Computed values

CsPb(CO₃)F (space group P-6m2), (0001) slab, CsF-terminated, with PbCO₃ beneath, from the bulk band edges by r2SCAN meta-GGA => EA -0.49 eV
Zn₂TaN₃ (space group Cmc2₁), Ta interstitial (Taᵢ) by HSE06 hybrid DFT (remark: further charges may be stable) => (+2/+1) double donor level above the valence band 2.57 eV, (+2/+1) double donor level below the conduction band 0.92 eV